Computed values

HSE06 (relaxed in HSE06) + transition-state theory with r2SCAN prefactors run on interstitial H in amorphous In-Al-Zn oxide (In:Al:Zn = 3:1:2), mean over samples (remark: a learned potential made the glass; the activation energy is too high, to judge by measurements on In-Ga-Zn oxides) finished: trap-limited defect diffusivity at 100 °C as log10(D in cm²/s), E_F at the CBM, trapping in charge state -1 = -18.6, trap-limited defect diffusivity at 200 °C as log10(D in cm²/s), E_F at the CBM, trapping in charge state -1 = -15.0, trap-limited defect diffusivity at 300 °C as log10(D in cm²/s), E_F at the CBM, trapping in charge state -1 = -12.6, trap-limited defect diffusivity at 400 °C as log10(D in cm²/s), E_F at the CBM, trapping in charge state -1 = -11.0
DD-PBE0 + transition-state theory with r2SCAN prefactors run on interstitial hydrogen in low-density amorphous InGaZnO₄ (4.75 g/cm³), average of all samples (remark: a learned potential made the glass; the activation energy is too high, to judge by measurements) finished: lg(D / cm² s⁻¹) at 100 °C for q = +1 = -21.1, lg(D / cm² s⁻¹) at 200 °C for q = +1 = -17.0, lg(D / cm² s⁻¹) at 300 °C for q = +1 = -14.3, lg(D / cm² s⁻¹) at 400 °C for q = +1 = -12.4
HSE06 (relaxed in HSE06) + transition-state theory with r2SCAN prefactors run on hydrogen interstitial defect in a-In-Ti-O, In/Ti = 5/1, 155-atom model no. 4 (remark: a learned potential made the glass; the activation energy is too high, to judge by measurements on In-Ga-Zn oxides) finished: lg(D / cm² s⁻¹) at 100 °C for q = +1 = -14.8, lg(D / cm² s⁻¹) at 200 °C for q = +1 = -12.0, lg(D / cm² s⁻¹) at 300 °C for q = +1 = -10.2, lg(D / cm² s⁻¹) at 400 °C for q = +1 = -9.0
HISS + transition-state theory with r2SCAN prefactors run on V_O defect in amorphous In-Ga-Zn oxide, In/Ga/Zn = 1/3/6, 154-atom model no. 7 (remark: a learned potential made the glass; not checked against measurements; corrected for the glass's own relaxation) finished: trap-limited defect diffusivity at 100 °C as log10(D in cm²/s), E_F at the CBM, trapping in charge state 0 = -43.4
HSE06 (relaxed in HSE06) + transition-state theory with r2SCAN prefactors run on H interstitial in amorphous SnO₂, 156-atom model no. 1 (remark: a learned potential made the glass; the activation energy is too high, to judge by measurements on In-Ga-Zn oxides) finished: lg(D / cm² s⁻¹) at 100 °C for q = +1 = -18.9, lg(D / cm² s⁻¹) at 200 °C for q = +1 = -15.2, lg(D / cm² s⁻¹) at 300 °C for q = +1 = -12.8, lg(D / cm² s⁻¹) at 400 °C for q = +1 = -11.1
HISS + transition-state theory with r2SCAN prefactors run on interstitial H in amorphous In-Hf-Zn oxide (In:Hf:Zn = 3:1:2), 145-atom sample no. 5 (remark: a learned potential made the glass; the activation energy is too high, to judge by measurements on In-Ga-Zn oxides) finished: trap-limited defect diffusivity at 100 °C as log10(D in cm²/s), E_F at the CBM, trapping in charge state -1 = -21.1, trap-limited defect diffusivity at 200 °C as log10(D in cm²/s), E_F at the CBM, trapping in charge state -1 = -16.9, trap-limited defect diffusivity at 300 °C as log10(D in cm²/s), E_F at the CBM, trapping in charge state -1 = -14.1, trap-limited defect diffusivity at 400 °C as log10(D in cm²/s), E_F at the CBM, trapping in charge state -1 = -12.1
HSE06 + transition-state theory with r2SCAN prefactors run on interstitial H in amorphous Sn-Zn oxide (Sn:Zn = 1:1), 155-atom sample no. 3 (remark: a learned potential made the glass; the activation energy is too high, to judge by measurements on In-Ga-Zn oxides) finished: trap-limited defect diffusivity at 100 °C as log10(D in cm²/s), E_F at the CBM, trapping in charge state -1 = -16.0, trap-limited defect diffusivity at 200 °C as log10(D in cm²/s), E_F at the CBM, trapping in charge state -1 = -13.0, trap-limited defect diffusivity at 300 °C as log10(D in cm²/s), E_F at the CBM, trapping in charge state -1 = -11.2, trap-limited defect diffusivity at 400 °C as log10(D in cm²/s), E_F at the CBM, trapping in charge state -1 = -9.9
HSE06 (relaxed in HSE06) + transition-state theory with r2SCAN prefactors run on interstitial H in amorphous Ga-Zn oxide (Ga:Zn = 2:1), 168-atom sample no. 8 (remark: a learned potential made the glass; the activation energy is too high, to judge by measurements) finished: lg(D / cm² s⁻¹) at 100 °C for q = +1 = -17.4, lg(D / cm² s⁻¹) at 200 °C for q = +1 = -14.0, lg(D / cm² s⁻¹) at 300 °C for q = +1 = -11.8, lg(D / cm² s⁻¹) at 400 °C for q = +1 = -10.2
r2SCAN + transition-state theory run on interstitial H in amorphous Ga-Zn oxide (Ga:Zn = 1:2), 156-atom sample no. 3 (remark: a learned potential made the glass; the activation energy is too high, to judge by measurements) finished: trap-limited defect diffusivity at 100 °C as log10(D in cm²/s), E_F at the CBM, trapping in charge state -1 = -17.2
DD-PBE0 + transition-state theory with r2SCAN prefactors run on interstitial H in amorphous In-Ga-Sn-Zn oxide (In:Ga:Sn:Zn = 2:1:1:2), mean over samples (remark: a learned potential made the glass; the activation energy is too high, to judge by measurements on In-Ga-Zn oxides) finished: trap-limited defect diffusivity at 100 °C as log10(D in cm²/s), E_F at the CBM, trapping in charge state -1 = -18.8, trap-limited defect diffusivity at 200 °C as log10(D in cm²/s), E_F at the CBM, trapping in charge state -1 = -15.0, trap-limited defect diffusivity at 300 °C as log10(D in cm²/s), E_F at the CBM, trapping in charge state -1 = -12.6, trap-limited defect diffusivity at 400 °C as log10(D in cm²/s), E_F at the CBM, trapping in charge state -1 = -10.9
HISS + transition-state theory with r2SCAN prefactors run on V_O defect in amorphous In-Ga-Zn oxide, In/Ga/Zn = 2/3/1, average of all samples (remark: a learned potential made the glass; not checked against measurements) finished: lg(D / cm² s⁻¹) at 100 °C for q = +2 = -23.6
HISS + transition-state theory with r2SCAN prefactors run on oxygen vacancy in amorphous Ga₂O₃, 180-atom model no. 4 (remark: a learned potential made the glass; not checked against measurements; corrected for the glass's own relaxation; a lower path may be missing) finished: lg(D / cm² s⁻¹) at 100 °C for q = +2 = -23.5, lg(D / cm² s⁻¹) at 200 °C for q = +2 = -18.8, lg(D / cm² s⁻¹) at 300 °C for q = +2 = -15.7, lg(D / cm² s⁻¹) at 400 °C for q = +2 = -13.6
r2SCAN + transition-state theory run on H_i in a-In-Ga-Sn-O (In:Ga:Sn = 4:1:1), 155-atom model no. 1 (remark: a learned potential made the glass; the activation energy is too high, to judge by measurements on In-Ga-Zn oxides) finished: lg(D / cm² s⁻¹) at 100 °C for q = +1 = -18.9, lg(D / cm² s⁻¹) at 200 °C for q = +1 = -15.3, lg(D / cm² s⁻¹) at 300 °C for q = +1 = -13.0, lg(D / cm² s⁻¹) at 400 °C for q = +1 = -11.4
HISS + transition-state theory with r2SCAN prefactors run on H_i in a-In-Ga-Zn-O (In:Ga:Zn = 10:1:1), 177-atom model no. 5 (remark: a learned potential made the glass; the activation energy is too high, to judge by measurements) finished: lg(D / cm² s⁻¹) at 100 °C for q = +1 = -22.0, lg(D / cm² s⁻¹) at 200 °C for q = +1 = -17.5, lg(D / cm² s⁻¹) at 300 °C for q = +1 = -14.5, lg(D / cm² s⁻¹) at 400 °C for q = +1 = -12.5
HSE06 (relaxed in HSE06) + transition-state theory with r2SCAN prefactors run on V_O in amorphous In-Zn-O (In:Zn = 5:1 at. ratio), 174-atom model no. 7 (remark: a learned potential made the glass; not checked against measurements; corrected for the glass's own relaxation) finished: lg(D / cm² s⁻¹) at 100 °C for q = +2 = -13.2, lg(D / cm² s⁻¹) at 200 °C for q = +2 = -10.7
HISS + transition-state theory with r2SCAN prefactors run on hydrogen interstitial defect in a-In-Sn-O, In/Sn = 5/1, 155-atom model no. 1 (remark: a learned potential made the glass; the activation energy is too high, to judge by measurements on In-Ga-Zn oxides) finished: lg(D / cm² s⁻¹) at 100 °C for q = +1 = -21.6, lg(D / cm² s⁻¹) at 200 °C for q = +1 = -17.4, lg(D / cm² s⁻¹) at 300 °C for q = +1 = -14.7, lg(D / cm² s⁻¹) at 400 °C for q = +1 = -12.7
r2SCAN + transition-state theory run on H_i in a-In-Ga-Zn-O (In:Ga:Zn = 4:2:3), 168-atom model no. 5 (remark: a learned potential made the glass; the activation energy is too high, to judge by measurements) finished: lg(D / cm² s⁻¹) at 100 °C for q = +1 = -19.4
DD-PBE0 + transition-state theory with r2SCAN prefactors run on H_i in a-In-Si-Zn-O (In:Si:Zn = 3:1:2), 145-atom model no. 5 (remark: a learned potential made the glass; the activation energy is too high, to judge by measurements on In-Ga-Zn oxides) finished: trap-limited defect diffusivity at 100 °C as log10(D in cm²/s), E_F at the CBM, trapping in charge state -1 = -17.5, trap-limited defect diffusivity at 200 °C as log10(D in cm²/s), E_F at the CBM, trapping in charge state -1 = -14.1, trap-limited defect diffusivity at 300 °C as log10(D in cm²/s), E_F at the CBM, trapping in charge state -1 = -11.8, trap-limited defect diffusivity at 400 °C as log10(D in cm²/s), E_F at the CBM, trapping in charge state -1 = -10.3
HSE06 + transition-state theory with r2SCAN prefactors run on interstitial H in amorphous Ga-Zn oxide (Ga:Zn = 1:1), mean over samples (remark: a learned potential made the glass; the activation energy is too high, to judge by measurements) finished: lg(D / cm² s⁻¹) at 100 °C for q = +1 = -16.8, lg(D / cm² s⁻¹) at 200 °C for q = +1 = -13.6
HSE06 (relaxed in HSE06) + transition-state theory with r2SCAN prefactors run on H_i in a-In-Ga-Zn-O (In:Ga:Zn = 3:2:1), 174-atom model no. 4 (remark: a learned potential made the glass; the activation energy is too high, to judge by measurements) finished: lg(D / cm² s⁻¹) at 400 °C for q = +1 = -10.4
HISS + transition-state theory with r2SCAN prefactors run on an O vacancy in amorphous In-Ga-Zn oxide (In:Ga:Zn = 3:1:1), 168-atom sample no. 4 (remark: a learned potential made the glass; not checked against measurements) finished: lg(D / cm² s⁻¹) at 100 °C for q = +2 = -19.8, lg(D / cm² s⁻¹) at 200 °C for q = +2 = -15.6, lg(D / cm² s⁻¹) at 300 °C for q = +2 = -12.8, lg(D / cm² s⁻¹) at 400 °C for q = +2 = -10.9
HISS + transition-state theory with r2SCAN prefactors run on H_i in a-In-Ga-Zn-O (In:Ga:Zn = 1:1:2), 162-atom model no. 3 (remark: a learned potential made the glass; the activation energy is too high, to judge by measurements) finished: lg(D / cm² s⁻¹) at 100 °C for q = +1 = -15.3, lg(D / cm² s⁻¹) at 200 °C for q = +1 = -12.5, lg(D / cm² s⁻¹) at 300 °C for q = +1 = -10.7, lg(D / cm² s⁻¹) at 400 °C for q = +1 = -9.4
HSE06 (relaxed in HSE06) + transition-state theory with r2SCAN prefactors run on V_O in amorphous In-Ga-O (In:Ga = 1:5 at. ratio), 180-atom model no. 6 (remark: a learned potential made the glass; not checked against measurements; corrected for the glass's own relaxation) finished: trap-limited defect diffusivity at 100 °C as log10(D in cm²/s), E_F at the CBM, trapping in charge state 0 = -33.6, trap-limited defect diffusivity at 200 °C as log10(D in cm²/s), E_F at the CBM, trapping in charge state 0 = -26.6, trap-limited defect diffusivity at 300 °C as log10(D in cm²/s), E_F at the CBM, trapping in charge state 0 = -22.0